{"formula": "Cu4Ti3Si2", "sg": "P-62m", "case": "lattice fixed to that of Ti3Cu4Ge2", "xc": "hybrid DFT (HSE06)", "density of states within about 0.2 eV of the Fermi level [states/eV per atom]": 0.367}